First-principles data

MoCo3NiSi7 [Pmm2]; vdW-DF2 (remark: doubtful: it includes the strain energy of another functional's geometry); heat of formation -0.01 eV atom⁻¹